Simulation summary

1. AlBNP (C2/m, No. 12), on the lattice of GaBNP: rev-vdW-DF2 m_e* 0.47 mₑ
2. C6H2B2Cl2O4 (P-1, No. 2), at 4 GPa: HSE06+D3 lowest optical phonon frequency at Γ (imaginary shown as negative) 89.85 1/cm